CdZn4SSe4 in Imm2 by DFT-PBE => theoretical electronic band gap 1.09 eV
(110)-oriented CsCl-type CoFe surface, d_slab = 8.0 Å by DFT-PBE => avg. NN distance r_NN 2.413 angstrom, slab thickness d between the centres of the outermost atoms 6.072 angstrom, closest atom–atom distance 2.363 angstrom
ordered Mg₀.₂₅Hg₀.₇₅Te in I4̄2m by DFT-PBE (remark: doubtful: it includes the strain energy of another functional's geometry) => E_form -0.32 eV/atom
NiSi₂ (nickel disilicide) in P3̄m1, (0001) surface plane, d_slab = 10.6 Å by DFT-PBEsol => avg. NN distance r_NN 2.369 angstrom, slab thickness d between the centres of the outermost atoms 8.973 angstrom, closest atom–atom distance 2.320 angstrom
ordered In₀.₆Al₀.₂Ga₀.₂N in Cm by DFT (r2SCAN) => electron band mass 0.11 mₑ
ordered AgAl₀.₂₅Ga₀.₇₅SeTe in C2 by PET-OMat-S+D3(BJ) (machine-learned potential) => bulk modulus 50 GPa
As₂CdPb₂ in Cmc2₁ by DFT-PBE (remark: without LO-TO splitting) => ω_max(Γ) 160 cm⁻¹
KInS2 in R-3m, (11-20) surface, 7.8 Å film by HSE06@PBE => theoretical minimum direct band gap 3.458 eV